r²SCAN run on AuYSrSe3 in Cmcm finished: density = 6.619 g/cm³, mean distance to the nearest neighbour = 2.740 Å, lattice constant a = 4.145 Å, lattice constant b = 13.81 Å, lattice constant c = 10.70 Å, mean distance from the Au site to its 4 nearest neighbours = 2.625 Å
rev-vdW-DF2 run on 6R-TaSe2 in R3m, +1% [11-20] uniaxial strain, lateral dimensions fixed finished: theoretical band gap = 0.0 eV [experiment: unstrained TaSe2 (phase not stated): band gap 0 eV (a metal, no gap)]
MACE-MPA-0 (machine-learned potential) run on LuYO3 in Pnma, ε_biax = -1.5% in the (100) plane finished: energy relative to the unstrained cell = 5.023 meV/atom, mean in-plane stress, positive in tension = -4.017 GPa
GFN1-xTB (tight binding) run on Mo3WSe8 in P-6m2, ε_biax = -1% in the (0001) plane (remark: doubtful: it relaxed to a cell whose proportions differ from the given one's by over 8%) finished: electron effective mass = 1.01 m_e
r²SCAN run on spinel Ni3S4, at 4 gigapascals finished: lattice constant a = 9.295 Å, density = 5.034 g/cm³, mean distance to the nearest neighbour = 2.173 Å, shortest distance from S to its first shell of neighbours = 2.141 Å, longest distance from S to its first shell of neighbours = 2.252 Å, change in volume = -2.895 % [experiment: Ni3S4 (Fd-3m) at ambient pressure: density 4.7 g/cm³; Ni3S4 (spinel, Fd-3m) at ambient pressure: a = 9.476 Å]
TM run on Pt7Ni4 in P-1 (remark: doubtful: it includes the strain energy of another functional's geometry) finished: formation energy = 0.0 eV/atom
GW (G₀W₀@HSE06) run on PtTi3S8 in R-3m, ε_biax = +3% in the (0001) plane finished: theoretical band gap = 1.3 eV
LDA run on RhAgCs2Cl6 in Fm-3m finished: theoretical band gap = 0.3 eV
GGA-PBEsol run on Cs2AuBi in Cmcm finished: volume = 42 Å³/atom
BEEF-vdW run on NiCo2W in P4/mmm, uniaxial [001] strain of +1.2% finished: mean Fermi velocity = 2.250 10⁵ m/s, energy relative to the unstrained cell = 1.207 meV/atom, uniaxial stress, positive in tension = 2.805 GPa
r²SCAN run on LaNi4In in Cmmm finished: density of states within about 0.2 eV of the Fermi level = 0.610 states/eV per atom
HSE run on Mo2Nb2Ti3 in C2/m finished: density of states within about 0.2 eV of the Fermi level = 0.823 states/eV per atom
vdW-DF run on Al3Ni in Pmmm, ε_biax = +0.8% in the (001) plane (remark: without LO-TO splitting) finished: highest zone-center phonon = 371 cm-1
GGA-PBEsol run on Hf4CO2N in P4/mmm finished: volume = 12 Å³/atom
r²SCAN+D3(BJ) run on In6TeSe2S3 in P3m1 finished: formation energy = -0.6 eV/atom
r²SCAN run on PdNa2F3Cl in Amm2 finished: electron effective mass = 1.05 m_e